{"formula": "one Mn atom on free-standing monolayer h-BN with a four-atom hole (one B and its three neighbours)", "xc": "r2SCAN+rVV10", "remark": "this method missed its lab check", "binding energy (at its deepest site, against the free atom, positive if bound) [eV]": 1.52, "energy relative to bulk Mn (at its deepest site) [eV]": 1.93, "energy relative to an adatom on the pristine sheet (at its deepest site) [eV]": -1.36}
{"formula": "Cu", "sg": "Fm-3m", "case": "W-Cl pair (W on Cu's site and Cl on Cu's site), 108-site supercell, 4.92 Å apart, on lattice sites 5.05 Å apart, sharing 1 host neighbour", "xc": "RPBE on rescaled r2SCAN geometries", "remark": "the same calculation in r2SCAN missed its lab check on indium's pairs in Cu and Ag", "binding energy (positive if they attract) [eV]": 0.103}
{"formula": "one indium atom on an unsupported 1H-WSe₂ monolayer with a pair of selenium vacancies stacked directly above one another in the two faces", "xc": "rev-vdW-DF2 on r2SCAN+rVV10 geometries", "remark": "the same calculation in r2SCAN+rVV10 missed its lab check", "binding energy (at its deepest site, against the free atom, positive if bound) [eV]": 2.07, "energy relative to an adatom on the pristine sheet (at its deepest site) [eV]": -1.36}
{"formula": "Ru", "sg": "P63/mmc", "case": "C-C pair (interstitial C), 96-site supercell, 4.28 Å apart, sharing no host neighbours, each C beside 6 Ru", "xc": "RPBE on rescaled r2SCAN geometries", "remark": "not checked against measurements; may not be converged with the cell's size; may not be converged with the k-mesh", "binding energy (positive if they attract) [eV]": 0.043}
{"formula": "one Zn atom on free-standing graphene with a four-atom hole (one C and its three neighbours)", "xc": "RPBE on r2SCAN+rVV10 geometries", "remark": "the same calculation in r2SCAN+rVV10 missed its lab check", "binding energy (at its deepest site, against the free atom, positive if bound) [eV]": -0.12, "energy relative to an adatom on the pristine sheet (at its deepest site) [eV]": 0.02}
{"formula": "individual Ir atom on a free-standing 1H-MoS₂ membrane with a single-atom Mo vacancy", "xc": "r2SCAN+rVV10", "remark": "this method missed its lab check", "binding energy (at its deepest site, against the free atom, positive if bound) [eV]": 10.73, "energy relative to bulk Ir (at its deepest site) [eV]": -3.15, "energy relative to an adatom on the pristine sheet (at its deepest site) [eV]": -7.53}
{"formula": "one iridium atom on an unsupported 1H-phase WS₂ monolayer with one sulfur vacancy on the upper side", "xc": "RPBE on r2SCAN+rVV10 geometries", "remark": "the same calculation in r2SCAN+rVV10 missed its lab check", "binding energy (at its deepest site, against the free atom, positive if bound) [eV]": 4.47, "energy relative to the free atom (at the transition state for passing through) [eV]": 0.52, "energy relative to an adatom on the pristine sheet (at its deepest site) [eV]": -2.41, "energy relative to an adatom on the pristine sheet (at the transition state for passing through) [eV]": 2.58}
{"formula": "cubic NiAl (nickel monoaluminide)", "sg": "#221", "case": "substitutional Ti-Ti pair on Al sites, CsCl type structure, 108-site supercell, 4.99 Å apart, on lattice sites 4.96 Å apart, sharing 1 host neighbour", "xc": "RPBE on rescaled r2SCAN geometries", "remark": "not checked against measurements", "binding energy (positive if they attract) [eV]": -0.070}
{"formula": "cubic Al (aluminium)", "sg": "#225", "case": "F-N complex (off-center substitutional F at the Al site, interstitial N), 108-atom host supercell", "xc": "PBEsol on rescaled r2SCAN geometries", "remark": "not checked against measurements; takes r2SCAN's k-mesh correction, which is too large for this functional; may include binding to the vacancy beside F; the interaction reaches far, so further shells and periodic images may matter", "binding energy (of the most stable configuration found, positive if they attract) [eV]": 0.328}
{"formula": "one Au atom on suspended single-layer 1H-MoS₂ with a pair of neighbouring V_S in the upper face", "xc": "r2SCAN+rVV10", "remark": "this method missed its lab check", "binding energy (at its deepest site, against the free atom, positive if bound) [eV]": 3.35, "energy relative to the free atom (at the transition state for passing through) [eV]": 1.72, "energy relative to bulk Au (at its deepest site) [eV]": 0.47, "energy relative to bulk Au (at the transition state for passing through) [eV]": 5.54, "energy relative to an adatom on the pristine sheet (at its deepest site) [eV]": -2.31, "energy relative to an adatom on the pristine sheet (at the transition state for passing through) [eV]": 2.76}
{"formula": "one vanadium atom on a suspended hexagonal BN single layer with a four-atom nanopore centred on a missing B site, its three neighbours also missing", "xc": "HSE06+rVV10 on r2SCAN+rVV10 geometries", "remark": "the same calculation in r2SCAN+rVV10 missed its lab check", "binding energy (at its deepest site, against the free atom, positive if bound) [eV]": 2.34, "energy relative to an adatom on the pristine sheet (at its deepest site) [eV]": -1.79}
{"formula": "one Pd atom on free-standing monolayer 1H-MoS2 with one S vacancy in the upper face, at 4% biaxial tension", "xc": "rev-vdW-DF2 on r2SCAN+rVV10 geometries", "remark": "the same calculation in r2SCAN+rVV10 missed its lab check", "binding energy (at its deepest site, against the free atom, positive if bound) [eV]": 4.47, "energy relative to the free atom (at the transition state for passing through) [eV]": -0.44, "energy relative to an adatom on the pristine sheet (at its deepest site) [eV]": -1.90, "energy relative to an adatom on the pristine sheet (at the transition state for passing through) [eV]": 2.13}